Crystal  System  Method  Remark  Result
pristine W(110)  reaction SiMe3(OMe) → SiMe3* + OMe* (SiMe3(OMe) = methoxytrimethylsilane), 1.13 nm² cell, gas at 10 Pa  transition-state theory on optB88-vdW//r2SCAN+rVV10  r2SCAN+rVV10 missed its lab check on sticking probabilities; with estimated vibrations  log10 of the surface reaction rate constant relative to the adsorbed state, k in s⁻¹, T = 250 °C 5.4
freestanding corundum-type Al2O3 (α phase, R-3c) nanosheet with (11-20) faces and a thickness of 3 cation layers  indexed on a 4.8 × 4.8 × 13.0 Å cell, bare  HSE06 on r2SCAN+rVV10 geometries  not checked against measurements; it may have no barrier to the lower form; only metastable  surface energy γ (mean of both faces) 2.09 J m⁻²; energy relative to the bulk α (corundum, R-3c) phase 772.0 meV per cation; vacuum-level difference ΔE_vac between the two sides (absolute value) 0.00 eV
amorphous InGaZnO4 surface with an OH density of 6.9 nm⁻²  reaction O-H* + Ru(EtCp)2 → O-Ru(EtCp)* + EtCpH (Ru(EtCp)2 = bis(ethylcyclopentadienyl)ruthenium) at a full inhibitor layer of butanethiol (bound by BuSH + OH* → C4H9S* + H2O; 5.2 per nm²), 1.16 nm² cell, gas at 10 Pa  transition-state theory on r2SCAN+rVV10  not checked against measurements; from a constrained structure, not a true saddle; one patch of a glass that a learned potential made; the slab has a lower form; with estimated vibrations  log10 of the pre-exponential factor for the reaction from the adsorbed state in s⁻¹ at 250 °C 12.7; log10 of the surface reaction rate constant relative to the adsorbed state, k in s⁻¹, T = 250 °C -46.3
180° polarization domain wall on the (010) plane of orthorhombic HfO2 (space group No. 29, Pca2_1)  with the tetragonal pattern reversed and the polar layers in register, which is locally Pbca, strained across the polar axis by 0% along a and +1.5% along b  r²SCAN  not checked against measurements  wall energy -12.5 mJ/m²; domain-wall migration barrier for a one-step move of the whole wall, oxygen crossing the cation plane 259.9 mJ/m²; change in P across the wall, with O moving through the cation plane 139.5 μC/cm²
Σ17 (334)/[1-10] symmetric tilt GB in a bcc Mo bicrystal  -  RPBE  not checked against measurements  work of separation 3.90 J m⁻²
pristine Ru(0001)  band of the antisymmetric C-H stretch of CH3 bonded to O (2 modes per cell) at the reacting site before the step OMe* + H* → MeOH (earlier: MeOH dissociates at a bond to H), 1.0 nm² cell  r2SCAN+rVV10  -  average bond length for the stretching mode 1.093 angstrom; interatomic force constant along the bond axis, from the Cartesian Hessian 29.9 eV/Å²
Al2SiO5 glass  reaction Si-O + HF → Si-F + H-O of one molecule with one Si-O bond, at one 1.57 Å bond picked for a low transition state, with the attacked Si bonded to 4 O, and the leaving O to 1 Si and 1 Al at an angle of 121° to the bond  r2SCAN on r2SCAN+rVV10 geometries  barely checked against measurements; a learned potential made the glass; other bonds change too; probably about 0.2 eV too low, to judge by coupled cluster on molecules; the search is unsure in glasses with a metal; the attacked bond doesn't fully break  transition state energy ETS (referenced to the free gas and pristine glass) -0.09 eV; energy barrier relative to the most stable pre-reaction complex at the bond 0.10 eV
amorphous Ga2O3  Ga atom (bonded to 5 O; to 6 O without the defect; 3.34 Å from the defect) at interstitial H (charge +1; as a hydroxyl; nearest metals Ga at 2.4 Å, Ga at 2.5 Å, Ga at 2.8 Å, Ga at 3.3 Å and Ga at 3.3 Å)  r²SCAN  such values missed their lab check; a learned potential made the glass; includes a lasting rearrangement of the glass  ⁷¹Ga quadrupole coupling C_Q (eQV_zz/h) 20.4 MHz; electric field gradient asymmetry parameter 0.70
NH2/NH-terminated amorphous Si3N4 (4.3 NH2/nm², 4.3 NH/nm²)  bis(ethylcyclopentadienyl)ruthenium adsorbed on a full inhibitor layer of methanesulfonic acid (bound by MeSO3H + NH2* → CH3SO3* + NH3; 3.4 per nm²), 1.16 nm² cell  optB88-vdW//r2SCAN+rVV10  not checked against measurements; one patch of a glass that a learned potential made; the slab has a lower form  molecular adsorption energy (negative if bound) -0.99 eV
gas-phase reaction Ta(NEtMe)5 → TaH(NEtMe)4 + MeN=CHMe  -  PBE0-D3(BJ)  not checked against measurements  ΔrH(298 K) 137.4 kJ/mol; reaction entropy change at 298 K, 1 bar 210 J/(mol K)
stumpflite (PtSb)  r2SCAN structure  GGA-PBEsol  -  average Fermi velocity 8.88 ×10⁵ m/s
antipolar orthorhombic (Pbca) Hf0.5Zr0.5O2 with Al on 6.25% of the cation sites, Ce on 3.12% of the cation sites and compensating vacancies on 1.56% of the O sites  stress-free, one quasi-random Zr15Hf14Al2CeO63 cell  LDA  not checked against measurements  theoretical band gap Eg (counting any defect levels) 1.98 eV
formation of [Mo(NH2OH)(H2O)5]³⁺ from [Mo(H2O)6]³⁺ and NH2OH in water with loss of H2O  ligand, in any protonation state: hydroxylamine  PBE0-D3(BJ)/SMD//B3LYP-D4 with 12 explicit outer waters  the same calculation in ωB97M-V/SMD missed its lab check; the method's mean absolute error on like measurements is 2.2 log units  base-10 logarithm of the binding constant K at 25 °C 5.2
4H-SiC  vacancy-Se pair (V_Si–Se_Si), in the lowest form on its migration path  r²SCAN  a rival form or path lies close; not checked against measurements  relaxation volume (charge state -2, electron reservoir at the VBM) 1.5 Å^3; Ω_rel for q = -2 with EF at the conduction-band minimum 0.8 Å^3
single gas-phase pair of neutral S and Mn atoms  lowest electronic state found, relative to the separate atoms  scalar-relativistic LDA  not checked against measurements  potential energy of interaction with the atoms 1.1 Å apart 35.51 eV; potential energy of interaction with the atoms 1.2 Å apart 21.25 eV; potential energy of interaction with the atoms 1.3 Å apart 11.85 eV; potential energy of interaction with the atoms 1.4 Å apart 5.545 eV; potential energy of interaction with the atoms 1.5 Å apart 1.282 eV; potential energy of interaction with the atoms 1.6 Å apart -1.494 eV
amorphous In-Ga oxide (In:Ga = 1:1)  O atom (bonded to 2 In and 2 Ga; 3.29 Å from the defect) at an O vacancy holding one H (charge -1; as H on metal; the missing O was bonded to 3 In and 1 Ga; nearest metals Ga at 1.7 Å, In at 1.8 Å, In at 2.5 Å, Ga at 3.6 Å and Ga at 3.7 Å)  r²SCAN  such values missed their lab check; a learned potential made the glass; metals trap two of the electrons, and in HSE06 such forms are almost never as stable as charge +1  ¹⁷O QCC (C_Q) 2.50 MHz; electric field gradient asymmetry parameter 0.24
OH-terminated amorphous SiO2 (4.1 OH nm⁻²)  surface O atom (bonded to Si, and to O of the adsorbate; accepting an H bond from O; 2.0 Å below the adsorbate-free surface's top heavy atom) beside adsorbed atomic O, coverage 0.69 per nm²  r2SCAN on r2SCAN+rVV10 geometries  one small patch, and a learned potential made the glass; the surface is metastable, as it has a lower form; a bond of the surface opens; less sure, as electrons probably drifted into a level that the hole pulls down  Bader charge of O with the core hole (hole charge included) -0.48 e
CH2OH* → CH2* + OH* on Al-terminated RuAl(100)  -  harmonic transition-state theory on r2SCAN+rVV10//rev-vdW-DF2  the same calculation in rev-vdW-DF2 missed its lab check on barriers  200 °C forward rate constant, log10(k/s⁻¹) 7.7; 300 °C forward rate constant, log10(k/s⁻¹) 8.8; 400 °C forward rate constant, log10(k/s⁻¹) 9.6; lg(k_rev/s⁻¹) at 300 °C, site-normalised, unit coverages 2.0
MoBr adsorbed on the Si-terminated Mo3Si(110) surface  -  rev-vdW-DF2  -  adsorbate net charge from Bader charge analysis 0.04 e; adsorption-induced work function change at a coverage of one adsorbate per 1.35 nm² 0.38 eV; harmonic ν_max of the adsorbate 287 cm⁻¹
diamond (C)  H-C pair (H_i–C_i), charge 0, spin 1/2, about Cs symmetry, nucleus: H with 1 C at 1.01 Å, part of the defect, 1.8 Å from the atom with the most spin  HSE  -  ¹H HFC Axx (principal value of smallest magnitude) -0.03 MHz; median-magnitude eigenvalue of A(¹H) -3.56 MHz; largest-magnitude principal value of the ¹H hyperfine tensor 16.5 MHz
single Cl atom inserted into amorphous Ti35Si22N43  in one cell, at the most stable site, with nearby atoms Si 2.29, Ti 2.65, Ti 2.82, Ti 2.87, Ti 3.01, Ti 3.35 Å away, without zero-point energy  PBEsol on rescaled r2SCAN geometries  not checked against measurements; a most stable site has a host atom moved to another place, and a lower one may have been missed; a learned potential made the glass  solution energy per atom at the most stable site relative to Cl2 gas -0.71 eV
Ge(110), with one H on each top Ge atom  etch step (*Ge)(*GeH)2GeH + HF(g) + H2O(g) → (*Ge)(*GeH)2GeF + H2(g) + H2O(g) (HF replacing H, with H2O as the proton's relay), 1.36 nm² cell  transition-state theory on HSE06-D3(BJ)//r2SCAN+rVV10 with a ωB97M-V cluster correction  r2SCAN+rVV10 missed its lab check on barriers  log10 of the rate constant in s⁻¹ for reaction from the adsorbed state at 25 °C -17.9; log10 of the rate constant in s⁻¹ for reaction from the adsorbed state at 250 °C -5.6; log10 of the rate constant in s⁻¹ for reaction from the adsorbed state at 600 °C 0.9
gaseous [V(vinyl)4]2  -  ωB97M-V//PBE0-D3(BJ)  a ground state's spin is unsure; a species has a lower, rearranged form  ground-state spin multiplicity (2S+1) 3
protonolysis channel of the gas-phase TiBr4 + (CH3)2NNH2 reaction leading to Ti(CH3N(CH3)NH)Br3 + HBr  -  ωB97X-D3(BJ)  -  ΔSr(T = 298 K, P = 1 bar) -15.4 J/(mol K); change in zero-point energy on reaction -13.8 kJ/mol